First-principles data

When the recoil ejection of MoH from the surface of initially bare Mo(110), then modified (added H: 3.6 per nm²) (kick along the outward normal to the group MoH as a whole with ligands that it shared with its neighbours, which has 10 Mo-Mo and 2 H-Mo bonds to the surface and whose Mo lies 1.07 Å below the highest atom, 0.84 nm² cell at 0 K) is calculated with r²SCAN molecular dynamics (remark: not checked against measurements), the residual outward Ek of escaped Mo (est., E_recoil = 8.011 eV) is 0.12 eV and the residual outward Ek of escaped Mo (est., E_recoil = 12.35 eV) is 4.54 eV.